DFT results

Task: estimate the rev-vdW-DF2 result for cubic MgGa<sub>3</sub> intermetallic in Pm-3m, cubic.
Answer: elastic constant C44 11.74 GPa, Poisson's ratio (Hill average) 0.390, longitudinal speed of sound in a polycrystal 3.501 km/s, transverse speed of sound in a polycrystal 1.486 km/s and elastic Debye temperature 189.3 K

Q: What does AM05 give for orthorhombic Fe<sub>3</sub>Ni<sub>3</sub>AlSb (iron nickel aluminum antimonide) in Amm2, orthorhombic (+1.5% biaxial strain in the (001) plane, other dimensions held)?
A: The density of states within about 0.2 eV of the Fermi level is 0.874 states/eV per atom, the spin polarisation near the Fermi level is -34.97 % and the largest spin moment on one atom is 2.078 μB.

Task: estimate the DFT-PBE result for brookite TiO<sub>2</sub> in Pbca, orthorhombic (+1.6% biaxial strain in the (010) plane).
Answer: longest distance from O to its first shell of neighbours 2.115 Å and strain normal to the (010) plane -1.614 %

Task: estimate the DFT-r2SCAN result for monoclinic Sb<sub>2</sub>VMoO<sub>8</sub> in Pc, monoclinic.
Answer: net moment 0.25 μB per atom

Task: estimate the DFT-PBEsol result for β-TiLi<sub>2</sub>O<sub>3</sub> (-1% biaxial strain in the (100) plane) (remark: doubtful).
Answer: hole mass (harmonic mean over directions) 1.512 m_e

Q: What does rev-vdW-DF2 give for orthorhombic Au<sub>6</sub>SnSb (gold tin antimonide) in Pmm2, orthorhombic (on the lattice of Cu6SnSb)?
A: The density of states within about 0.2 eV of the Fermi level is 0.238 states/eV per atom.

Q: What does PBE+D4 give for CuZn in R-3m?
A: The density of states within about 0.2 eV of the Fermi level is 0.275 states/eV per atom and the mean Fermi velocity is 11.52 10⁵ m/s.

Q: What does rigid-ion Morse (force field) give for MgZnO2 in P3m1 (-3% biaxial strain in the (0001) plane)?
A: The volume is 11.6 Å³ per atom.